Calculated properties

TlSeO3F in P21/m
functional: r²SCAN+D3(BJ)
volume: 16.0 Å3/atom

BaNbSbO6 in Cm
functional: HISS
transverse sound velocity v_t of the polycrystalline aggregate: 2.909 km s⁻¹
θ_D from the mean sound velocity: 386.6 K

HfZrAuZn in P4mm
functional: SCAN+rVV10
N(E) within ~0.2 eV of E_F: 0.812 states/eV per atom
average electron speed at the Fermi level: 2.681 10⁵ m/s

CuGaBr4 in I-4
functional: PET-OMAD-S+D3(BJ) (machine-learned potential)
softest optical mode frequency at q = 0 (negative if unstable): 43.48 1/cm
orientation-averaged phonon thermal conductivity at room temperature: 0.705 W m-1 K-1
in-plane (⊥ c) lattice thermal conductivity at room temperature: 0.620 W m-1 K-1
κ_L along the c axis at room temperature: 0.874 W m-1 K-1
isotopically pure lattice thermal conductivity κ_pure at room temperature, averaged over x, y and z: 0.706 W m-1 K-1